crystal & space group & method & remark & result \\
\hline
Hf2Ta2CN3 & P3m1, trigonal & r²SCAN+SOC & - & mean atomic volume 11.2 Å³ per atom \\
C2Cl4S2 & P21/c, monoclinic & PET-OMat-S+D3(BJ) (machine-learned potential) & - & min. optical phonon freq. at Γ (imag. as negative) 13.70 1/cm \\
Mg2Zr3In3 & C222, orthorhombic & HSE12s & doubtful: the cell and its end members may not have kept one structure & MgZr3–MgIn3 mixing energy (I4/mmm endmembers as reference) -130.9 meV per atom \\
AgMg2GaS4 & I-42m, tetragonal & r²SCAN+D4 & - & m_e* 0.24 m_e \\